Simulation summary

* TaMoIr₄Co₂ (Pm): r²SCAN+rVV10 (remark: doubtful: it includes the strain energy of another functional's geometry) energy of mixing from TaIr2Co and MoIr2Co in the Ama2 structure -4.481 meV/atom
* TaMo₃Ir₈Co₄ (Cm): r²SCAN+rVV10 (remark: doubtful: it includes the strain energy of another functional's geometry) energy of mixing from TaIr2Co and MoIr2Co in the Ama2 structure -3.477 meV/atom